DFT results

MgPt2 (I41/amd)
functional: r²SCAN
remark: metallic, and in good metals electrons carry most of the heat
B/G: 2.41
longitudinal elastic wave velocity (vl): 4.32 km s⁻¹
S-wave velocity VS: 2.23 km s⁻¹
mean sound speed: 2.50 km s⁻¹
Debye temperature: 299 K
minimum lattice thermal conductivity: 0.79 W/(m·K)

RnF4 (P21/c)
functional: r²SCAN+rVV10
energy above the ground-state hull: 0.0 meV/atom
cohesion energy: 1.79 eV atom⁻¹
density ρ: 6.17 g cm⁻³
E_form (SOC): -1.188 eV atom⁻¹